Calculated properties

When Bi4SeS3Cl4 [No. 6] is calculated with LDA (remark: doubtful: it includes the strain energy of another functional's geometry), the mixing energy relative to BiSCl and BiSeCl in the Pnma structure is 2.714 meV per atom.